Calculated properties

amorphous InGaZnO4 of low density (5.53 g/cm³), O atom (of a hydroxyl; neighbours Ga at 1.89 Å (which has 4 O), In at 2.16 Å (6 O); H at 1.010 Å; 1.01 Å from the defect) at interstitial H (charge -1; as a hydroxyl; nearest metals Ga at 2.3 Å, Zn at 2.6 Å, In at 2.8 Å, In at 2.8 Å and Zn at 2.9 Å) | r2SCAN (remark: not checked against measurements; a learned potential made the glass; it may ionize in a larger cell; metals trap two of the electrons, and in HSE06 such forms are almost never as stable as charge +1; includes a lasting rearrangement of the glass; without the cell's charged background, about 0.2 eV higher per unit of positive charge; with the core hole its sign may differ) | initial-state O 1s binding-energy shift (relative to its element's mean in the defect-free film) 0.80 eV | initial-state O 1s binding-energy shift (relative to the same atom without the defect) 0.98 eV